r2SCAN meta-GGA run on Sr₂CaGa₂Ge₂ (space group Immm) finished: width of hyperbolic range = 0.48 eV, mean interband ε2 from 800 to 2500 nm = 8.1
r2SCAN meta-GGA run on BaLa₂Ag₂In₂ (space group R3̄m) finished: electrons per atom (filled shells, Ba 5p) = 5.9, band centre from the Fermi level (filled shells, Ba 5p) = -13.98 eV, electrons per atom (filled shells, La 5d) = 2.3, band centre from the Fermi level (filled shells, La 5d) = -1.46 eV, electrons per atom (filled shells, La 4f) = 0.1, band centre from the Fermi level (filled shells, La 4f) = -1.01 eV
r2SCAN meta-GGA run on SrPdAgGe2 (space group I-4m2) finished: shear modulus = 35.2 GPa, Young's modulus = 92.1 GPa, Poisson ratio = 0.31, density = 7.22 g/cm³, hydrostatic bulk modulus = 80.4 GPa, universal anisotropy index = 0.36
r2SCAN meta-GGA run on Na₃Sc₃TiS₈ (space group R3̄m) finished: distance to the next valence band = 0.00 eV
r2SCAN+rVV10 shifted to the HSE06 gap run on C₁₃H₆S₁₂ (space group P1̄) finished: refractive index at 589 nm (at 36° from b) = 1.88, refractive index at 589 nm (at 11° from a) = 2.49, refractive index at 589 nm (at 41° from c) = 2.69
r2SCAN shifted to the HSE06 gap run on Rb2SiH2F4 (space group C2/m) finished: onset of direct absorption at 1 per μm = 8.04 eV, calculated onset above band gap = 0.07 eV, onset of direct absorption at 10 per μm = 8.12 eV, direct absorption at 589 nm = 0.00 per μm, efficiency of an ideal solar cell 0.5 μm thick by direct absorption = 0.0 %
r2SCAN meta-GGA run on Ti₄MnBe₃ (space group P4/mmm) finished: electrons per atom (filled shells, Ti 3d) = 2.8, band centre from the Fermi level (filled shells, Ti 3d) = -1.56 eV, electrons per atom (filled shells, Mn 3d) = 6.0, band centre from the Fermi level (filled shells, Mn 3d) = -1.38 eV
r2SCAN+rVV10 run on Tl₃Tb₂DySe₆ (space group C2/m) finished: hole mass (normal to the ab plane) = 0.16 m_e, hole mass (along b) = 0.44 m_e, hole mass (along a) = 0.44 m_e
r2SCAN+rVV10 run on Mg₂TeS (space group P3m1) finished: shear modulus = 15.8 GPa, Young's modulus = 42.6 GPa, Poisson ratio = 0.35, density = 3.14 g/cm³, hydrostatic bulk modulus = 46.3 GPa, universal anisotropy index = 0.20
r2SCAN meta-GGA run on yttrium monoselenide (YSe) (space group P6₃/mmc) finished: interband ε2 (0.5 eV) = 57, interband ε2 (0.75 eV) = 56, interband ε2 (1 eV) = 32, interband ε2 (1.25 eV) = 20, interband ε2 (1.5 eV) = 19, interband ε2 (2 eV) = 8.0
r2SCAN meta-GGA run on PdAgAu₂ (space group P4/mmm) finished: resistivity times mean free path along worst axis = 13.2 ×10⁻¹⁶ Ω m²
r2SCAN+U run on YBiFe₆(BO₃)₈ (space group P2) finished: mean Bader charge (Y) = 2.33 e, mean Bader charge (Bi) = 2.08 e, mean Bader charge (Fe) = 2.02 e, mean Bader charge (B) = 2.42 e, mean Bader charge (O) = -1.50 e
r2SCAN meta-GGA run on LaHf2Ir2 (space group I4/mmm) (remark: metallic, and in good metals electrons carry most of the heat) finished: electronic thermal conductivity by Wiedemann Franz at 300 K = 18 W/(m K), bulk over shear modulus = 4.29, longitudinal sound speed = 3.72 km/s, transverse sound speed = 1.57 km/s, mean sound speed = 1.77 km/s, Debye temperature = 187 K, minimum lattice thermal conductivity = 0.48 W/(m K)
r2SCAN meta-GGA run on La₅Ni₂As (space group I4/mcm) finished: colour CIELAB (L*) = 78, colour CIELAB (a*) = -1, colour CIELAB (b*) = 4, colour CIELAB (C*) = 4
r2SCAN meta-GGA run on MgNb₂Ir₃ (space group P4/mmm) finished: unscreened plasma energy of free electrons = 6.17 eV, least unscreened plasma energy over polarisations = 5.32 eV, lowest plasmon = 23.43 eV, sunlight absorbed by an opaque piece = 38 %, daylight through a 10 nm film = 15 %, width of hyperbolic range = 0.00 eV
r2SCAN meta-GGA run on Ta₂Rh₃Ir₃ (space group Pmmm) finished: states at the Fermi level per eV per atom of its element (Ta 5d) = 0.14, states at the Fermi level per eV per atom of its element (Rh 4d) = 0.37, states at the Fermi level per eV per atom of its element (Ir 5d) = 0.38
r2SCAN+U run on CuCrF₆ (space group P1̄) finished: mean Bader basin volume (Cu) = 8.7 Å³, mean Bader basin volume (Cr) = 6.4 Å³, mean Bader basin volume (F) = 13.1 Å³
r2SCAN meta-GGA run on Ta₂NbGa (space group P4/mmm) finished: mean interband ε2 from 800 to 2500 nm = 40
r2SCAN meta-GGA run on Ca₄AgGa (space group C2/c) finished: interband ε2 (3 eV) = 2.7, interband ε2 (5 eV) = 3.3
r2SCAN+U shifted to the HSE06 gap run on NaBi₂MnO₆ (space group R3) finished: refractive index at long wavelengths = 2.63, electronic permittivity = 6.91, refractive index at 589 nm = 2.74, birefringence at long wavelengths = 0.148, birefringence at 589 nm = 0.393, onset of direct absorption at 1 per μm = 1.44 eV
r2SCAN meta-GGA run on In₂GaSn (space group P4/mmm) finished: bulk modulus = 46 GPa
r2SCAN meta-GGA run on K₂PrZr(PO₄)₃ (space group P2₁3) finished: electrons per atom (filled shells, K 3p) = 6.0, band centre from the valence band top (filled shells, K 3p) = -11.52 eV, electrons per atom (filled shells, Pr 5d) = 1.1, band centre from the valence band top (filled shells, Pr 5d) = -3.15 eV, electrons per atom (filled shells, Zr 4d) = 1.8, band centre from the valence band top (filled shells, Zr 4d) = -3.96 eV
r2SCAN meta-GGA run on CeNiRuGe2 (space group P4/nmm) finished: mean Bader basin volume (Ce) = 19.5 Å³, mean Bader basin volume (Ni) = 14.6 Å³, mean Bader basin volume (Ru) = 18.2 Å³, mean Bader basin volume (Ge) = 16.7 Å³
r2SCAN meta-GGA run on CrMnIrGe (space group F4̄3m) finished: interband ε2 (0.5 eV) = 23, interband ε2 (0.75 eV) = 17, interband ε2 (1 eV) = 16, interband ε2 (1.25 eV) = 17, interband ε2 (1.5 eV) = 17, interband ε2 (2 eV) = 18